formula, symmetry, case, functional, result
HfSnO4, Cmmm, at 9 GPa, HSE, calculated min. direct gap 4.480 eV
Cd3 Mg1 Se6 Zn2, #156, "+2.4% equibiaxial strain in (11-20), other strain components zero", HSE, calculated min. direct gap 1.606 eV; total energy per atom referenced to zero strain 11.10 meV/atom; avg. in-plane stress (+ = tension) 2.652 GPa
K4H2ClBr, P2/m, -3% biaxial strain in the (001) plane, GGA-PBEsol, calculated min. direct gap 3.608 eV
Ir1 Na1 S2, #160, -, HSE, calculated min. direct gap 2.147 eV